Calculated properties

Ga6PN5 (space group P31m) by PBE => empirically predicted hardness H_V 13.29 GPa, longitudinal wave speed c_L in a polycrystal 6.919 km s⁻¹, polycrystalline shear wave velocity 3.994 km s⁻¹, elastic Debye temperature θ_D 561.1 K
Al6As4SbP (space group C222) by PBEsol => empirically predicted hardness H_V 5.749 GPa, longitudinal wave speed c_L in a polycrystal 5.784 km s⁻¹, polycrystalline shear wave velocity 3.240 km s⁻¹, elastic Debye temperature θ_D 375.2 K
Al4AsPSb2 (space group Pm) by PBE => empirically predicted hardness H_V 5.276 GPa, longitudinal wave speed c_L in a polycrystal 5.386 km s⁻¹, polycrystalline shear wave velocity 3.087 km s⁻¹, elastic Debye temperature θ_D 345.1 K
B6N3AsP2 (space group P31m) by PBE => empirically predicted hardness H_V 24.60 GPa, longitudinal wave speed c_L in a polycrystal 10.69 km s⁻¹, polycrystalline shear wave velocity 6.658 km s⁻¹, elastic Debye temperature θ_D 1043 K
AlIn3As4 (space group P-43m) by PBE (remark: doubtful) => empirically predicted hardness H_V 3.575 GPa, longitudinal wave speed c_L in a polycrystal 3.933 km s⁻¹, polycrystalline shear wave velocity 2.179 km s⁻¹, elastic Debye temperature θ_D 238.2 K
Ga3Al3As3Sb2P (space group P31m) by PBEsol => empirically predicted hardness H_V 5.640 GPa, longitudinal wave speed c_L in a polycrystal 5.072 km s⁻¹, polycrystalline shear wave velocity 2.873 km s⁻¹, elastic Debye temperature θ_D 329.1 K
GaAlInP2As (space group Cm) by PBEsol => empirically predicted hardness H_V 5.951 GPa, longitudinal wave speed c_L in a polycrystal 5.445 km s⁻¹, polycrystalline shear wave velocity 3.045 km s⁻¹, elastic Debye temperature θ_D 356.5 K
germanium nitride (Ge3N4) (space group I-43d) by r2SCAN => empirically predicted hardness H_V 16.91 GPa, longitudinal wave speed c_L in a polycrystal 7.851 km s⁻¹, polycrystalline shear wave velocity 4.405 km s⁻¹, elastic Debye temperature θ_D 651.2 K [experiment: Ge3N4 (γ, spinel, Fd-3m): Vickers hardness = 28 GPa]